Computed values

wurtzite indium antimonide (space group P63mc), (11-20) surface, 4.6 Å film / PET-OMAD-S (machine-learned potential) / E_surf 0.36 J/m^2
WMoS4 (space group Pm), 2D form, 1 layer / PBE+D3(BJ) / mean NN distance 2.405 Å / distance between the outermost atomic planes 3.145 Å / cell length a 3.156 Å / b lattice parameter 5.467 Å
HfSnO4 (space group I41md), (110) surface, 9.6 Å film / LAK (remark: doubtful: it includes the strain energy of another functional's geometry) / E_surf 1.56 J/m^2
Ru2P (space group Fm-3m) / GGA-PBEsol / formation energy per atom -0.33 eV atom⁻¹
TaMoS2Te2 (space group P-6m2), vanadium incorporated on the Ta sublattice, 1 in 4 / PBE+D3(BJ) / cell length a 3.292 Å / c 13.17 Å / average bond length at the dopant site (6 nearest neighbors) 2.724 Å / relative change in mean atomic volume 0.009 %
zinc-blende gallium nitride, Si incorporated on the Ga sublattice (SiGa), 1 in 16 / SCAN (remark: doubtful: it includes the strain energy of another functional's geometry) / energy of substitution 0.12 eV
YInSc4N6 (space group Cmmm), neutral In antisite on the Sc site (InSc) (site 2 of 2), 24-atom cell / PBE0 / calculated widest DOS gap near the Fermi level EF 2.368 eV / calculated HOMO-LUMO gap 2.368 eV
Ir2Al9 (space group P21/c), (001) surface, 13.1 Å film / GGA-PBE / E_vac − EF 4.37 eV
B2 cobalt aluminide, (110) surface, 6.0 Å film / LDA / E_vac − EF 4.87 eV
In4GaB3Al2Sb10 (space group C2) / HSE (remark: doubtful: it includes the strain energy of another functional's geometry) / In2Ga2AlSb5–In2B2AlSb5 mixing energy (C2221 endmembers as reference) -15.68 meV atom⁻¹
Ga3Al2NP4 (space group R3m), S incorporated on the P sublattice (SP) (site 3 of 4), 6.25% S / r²SCAN / cell length a 3.747 Å / c 45.68 Å / average bond length at the dopant site (4 nearest neighbors) 2.409 Å / relative change in mean atomic volume 0.303 %
hexagonal Laves phase HfCr2, (10-10) surface, 8.6 Å film / r2SCAN+rVV10 / E_vac − EF 3.75 eV
MgHgZn3S5 (space group R3m), (11-20) surface, 7.8 Å film / GGA-PBEsol / valence band maximum below the vacuum level 5.93 eV
WMo2S6 (space group Cm) / HSE06@PBE / calculated minimum direct band gap 1.800 eV
NbMoTe4 (space group P-6m2), neutral native Mo interstitial (Mo(i)), 24-atom cell / r2SCAN+SOC (remark: doubtful) / average DOS within approximately ±0.4 eV of the Fermi level 0.324 states/eV per atom
Al6Sb5As (space group Pm), neutral Sb vacancy defect (VSb) (site 2 of 5), 24-atom cell / mBJ (remark: doubtful) / total magnetic moment per cell 0.004 μ_B / maximum atom-resolved spin moment 0.000 μ_B
GaAl2N3 (space group P3m1), O incorporated on the N sublattice (ON) (site 5 of 6), 1 in 24 / GGA-PBE (remark: doubtful) / energy of substitution -0.33 eV
Cu3AgI4 (space group P-43m), Te incorporated on the I sublattice (TeI), 6.25% Te / GFN1-xTB (tight binding) / calculated widest DOS gap near the Fermi level EF 2.466 eV / calculated HOMO-LUMO gap 0.000 eV
PtCuNi (space group F-43m), neutral Ni vacancy defect (VNi), 24-atom cell / GGA-PBEsol / mean outward relaxation of the nearest neighbours around the defect -0.158 Å / maximum atomic displacement in the host lattice 0.158 Å
cuprite (cuprous oxide) / vdW-DF-C09 (remark: doubtful: it includes the strain energy of another functional's geometry) / formation energy per atom -0.39 eV atom⁻¹; vs expt.: formation enthalpy = -168.6 kJ/mol (cuprite, 298 K)
mercury telluride (space group F-43m), Sb incorporated on the Te sublattice (SbTe), 12.5% Sb / LDA / calculated HOMO-LUMO gap 0.000 eV
antimony trisulfide (space group R-3m), 2D form, 3 layers / HSEsol / valence band maximum below the vacuum level 5.85 eV
2H-tungsten ditelluride, 2D form, 2 layers / LDA / valence band maximum below the vacuum level 4.96 eV
Sn4As3P (space group Pm-3m), Sb incorporated on the Sn sublattice (SbSn) (next to 6 As), 1 in 16 / GGA-PBE / cell length a 5.759 Å / average bond length at the dopant site (6 nearest neighbors) 2.880 Å / relative change in mean atomic volume 0.143 %
Al2NP (space group P3m1), (11-20) surface, 5.2 Å film / vdW-DF-C09 / valence band maximum below the vacuum level 5.27 eV
α-vanadium pentoxide (space group Pmmn), (010) surface, 17.5 Å film / MACE-MPA-0 (machine-learned potential) / E_surf 0.58 J/m^2
HfTiZr2O8 (space group I-42m), neutral native Hf interstitial (Hf(i)), 24-atom cell, from the pure elements / SCAN (remark: doubtful: it includes the strain energy of another functional's geometry) / formation enthalpy 2.72 eV
CsRbSiBrI5 (space group Imm2), (010) surface, 15.9 Å film / PET-OMat-S+D3(BJ) (machine-learned potential) / E_surf 0.17 J/m^2
Sc3Y2N5 (space group I4/mmm), (110) surface, 7.1 Å film / PET-OMat-S (machine-learned potential) / E_surf 0.97 J/m^2
lithium hydroxide (space group P4/nmm), neutral Li vacancy defect (VLi), 48-atom cell, from the pure elements / PBEsol+D3(BJ) (remark: doubtful: it includes the strain energy of another functional's geometry) / formation enthalpy 5.19 eV
rock-salt cadmium selenide, (001) surface, 17.2 Å film / PET-OMAD-S (machine-learned potential) / E_surf 0.29 J/m^2
β-GaSe (space group P63/mmc), sheet, 2 layers / LDA / cleavage energy Ecl 0.14 J/m^2